Computed values

r²SCAN+D3(BJ) predicts that ordered Ca<sub>0.5</sub>Sr<sub>0.5</sub>SnO<sub>3</sub> (Fm-3m, cubic) (remark: doubtful: it includes the strain energy of another functional's geometry) has an E<sub>form</sub> of -2.48 eV per atom.
hybrid DFT (HSE06) predicts that WS3 (P-421m) (at 2 GPa) has a calculated minimum vertical band gap of 1.216 eV.
DFT (LDA) predicts that SnBiBr (P3m1, trigonal) (remark: doubtful) has an average DOS within approximately ±0.2 eV of the Fermi level of 0.403 states/eV per atom.
DFT (PBEsol) gives HfNb<sub>2</sub>Mo<sub>3</sub>N<sub>6</sub> (P3m1, trigonal) an average volume per atom of 10.3 Å³/atom.
DFT (PBEsol) gives Mn<sub>3</sub>Fe<sub>3</sub>Ga<sub>2</sub> (Amm2, orthorhombic) (biaxially strained by +1.5% in the (010) plane) an average volume per atom of 11.6 Å³/atom.
MACE-MPA-0 (machine-learned potential) predicts that HfSi<sub>4</sub>C<sub>5</sub> (I-4, tetragonal) has an E<sub>form</sub> of -0.09 eV per atom.
vdW-DF-cx predicts that Cd3ZnTe2Se2 (Amm2) has a m<sub>h</sub>* (harmonic average over directions) of 0.157 m_e.
PET-OMat-S (machine-learned potential) predicts that ZrVC2 (C2/m) (-0.8% uniaxial strain along [100]) has a strain energy per atom of 0.762 meV/atom and a σ (uniaxial, tension positive) of -2.755 GPa.
DFT (PBE) gives a freestanding sheet of ZrSnTe<sub>4</sub> (under an in-plane biaxial strain of +0.8%) an average DOS within approximately ±0.2 eV of the Fermi level of 0.351 states/eV per atom, a strain energy per atom of 1.056 meV/atom and an average in-plane stress σ<sub>2D</sub> (+ tensile, − compressive) of 0.413 N/m.
MACE-MPA-0 (machine-learned potential) predicts that TaSi5C6 (P3m1) has an average volume per atom of 11.2 Å³/atom.
DFT (LDA) predicts that K<sub>2</sub>ReF<sub>4</sub>Cl<sub>2</sub> (P4/mmm, tetragonal) (remark: doubtful) has an average volume per atom of 17.5 Å³/atom.
PBE+D3(BJ) gives GaAlSb2 (P3m1) (+2% biaxial strain in the (11-20) plane) a calculated energy gap of 0.00 eV.
DFT (PBE) gives MgMnB (P6<sub>2</sub>22, hexagonal) a magnetic moment of 0.65 μB/atom.
SevenNet-l3i5 (machine-learned potential) gives Ta<sub>3</sub>Co<sub>3</sub>Ge<sub>2</sub>Si (P-6, hexagonal) an E<sub>form</sub> of -0.45 eV per atom.
PBE0@PBE predicts that chalcopyrite-type NaPN<sub>2</sub> (biaxially strained by -2.4% in the (001) plane) has a calculated minimum vertical band gap of 7.003 eV.
PBE+U predicts that YCoWO6 (P-31c) has a magnetic moment of 0.00 μB/atom.
GW (G0W0@PBE) gives cubic cesium lead bromide (Pm-3m, cubic) a calculated minimum vertical band gap of 2.419 eV.
r²SCAN+rVV10 gives HfZrNb2N4 (Pmm2) (-1% biaxial strain in the (001) plane) a calculated energy gap of 0.00 eV.
GW (G0W0@PBE) gives ordered Cd<sub>0.25</sub>Hg<sub>0.25</sub>Zn<sub>0.5</sub>S (P3m1, trigonal) (biaxially strained by -3% in the (0001) plane) a calculated minimum vertical band gap of 1.120 eV.
rev-vdW-DF2 predicts that PtMnSTe (R3m, rhombohedral) has a ρ<sub>calc</sub> of 7.898 g/cm3, a mean nearest-neighbour (NN) spacing of 2.369 Å, a lattice parameter a of 3.975 Å, a c of 18.89 Å and an avg. NN distance at the Mn site (7 neighbors) of 2.600 Å.
PET-OMAD-S (machine-learned potential) gives TiIr2NbO8 (Cmmm) (at 4 GPa) an average volume per atom of 10.7 Å³/atom.
DFT (LDA) gives CsKTe (F-43m) an average volume per atom of 48.2 Å³/atom.
DFT (PBE) predicts that HgZnBiBr (P3m1, trigonal) (in the HgZnBiI lattice) has an average DOS within approximately ±0.2 eV of the Fermi level of 0.219 states/eV per atom and an average electron speed at the Fermi level of 3.233 10⁵ m/s.
SevenNet-l3i5 (machine-learned potential) predicts that CdMnS<sub>2</sub> (P3m1, trigonal) (remark: not the ground state) has an average volume per atom of 24.2 Å³/atom.